DFT results

Nb1.5Ta0.5GaC (space group P63/mmc), randomly substituted solid solution by r2SCAN meta-GGA => volume 14.4 Å³/atom
Hf5Al3N (space group P63/mcm) by r2SCAN meta-GGA => volume 17.6 Å³/atom
Sc0.875Gd0.125AlO3 (space group Pnma), randomly substituted solid solution by r2SCAN meta-GGA => volume 9.4 Å³/atom
Cu2In2SeS3 (space group C2) by r2SCAN meta-GGA => volume 22.0 Å³/atom
MgTi2O4 (space group I41/a) by r2SCAN+U => volume 11.2 Å³/atom
ordered Hf0.8Ti0.2N (space group I4/m) by r2SCAN meta-GGA => volume 11.3 Å³/atom
TaCo0.75Ir2.25 (space group Pm-3m), randomly substituted solid solution by r2SCAN meta-GGA => volume 14.2 Å³/atom
Rb2Mo2O5(C2O4)2·2H2O (space group P21/c) by r2SCAN+rVV10 => volume 13.2 Å³/atom